Computed values

compound	system	functional	cation relaxation energy (E$_{relaxed}$ − E$_{neutral}$ geometry) [eV]
gaseous ZnH(OiPr)	name: hydrido(isopropoxo)zinc	ωB97M-V//ωB97X-D3(BJ)	-0.37